Compound	Space group	Case	Method	Remark	Result
AuPdSn2	-	film with its surfaces parallel to the (11-20) planes, thickness ≈ 8 Å	DFT-PBEsol	-	mean density of states in a window of roughly ±0.2 eV centred on EF 0.645 states/eV per atom
(1 1 0) TiTaNb2C4 surface	P4mm	d_slab = 11.1 Å	DFT (LDA)	-	mean density of states in a window of roughly ±0.2 eV centred on EF 0.405 states/eV per atom
titanium disilicide	-	film with its surfaces parallel to the (001) planes, approx. thickness 8 Å, Hf instead of the outermost Ti	PBE+SOC	-	mean density of states in a window of roughly ±0.2 eV centred on EF 0.545 states/eV per atom
WMo	Cmmm	(100) surface, 6.3 Å film	DFT-PBEsol	-	mean density of states in a window of roughly ±0.2 eV centred on EF 1.236 states/eV per atom
ZrSeTe	P3m1	freestanding sheet, 4-layer	PBE+D3(BJ)	-	mean density of states in a window of roughly ±0.2 eV centred on EF 0.255 states/eV per atom
(1 1 0) SbVSe4 surface	Imma	d_slab = 7.7 Å	DFT-PBE	doubtful	mean density of states in a window of roughly ±0.2 eV centred on EF 0.390 states/eV per atom
SrMn2P2	P-3m1	-	DFT (LDA)	-	mean density of states in a window of roughly ±0.2 eV centred on EF 0.769 states/eV per atom; DOS spin polarization near EF 1.28 %; max. atomic spin moment ms 1.503 μB
LiVO2	R-3m	-	DFT-PBEsol	-	mean density of states in a window of roughly ±0.2 eV centred on EF 0.530 states/eV per atom; Fermi-surface average of vF 2.887 10⁵ m/s